Computed values

crystal; space group; theory; remark; result
intermetallic ScFe₂In; #225; v2-sregTM; -; magnetization M 0.93 μB per atom
BeHg₄S₄Se; #160; r2SCAN meta-GGA; without LO-TO splitting; highest Γ-point phonon frequency 599 cm⁻¹
HfPd3; Pm-3m; optB86b-vdW; without LO-TO splitting; highest Γ-point phonon frequency 204 cm⁻¹
ordered Zr₁.₅Ti₀.₅Pd; #38; HSE06 hybrid DFT; -; volume per atom 19.0 Å3/atom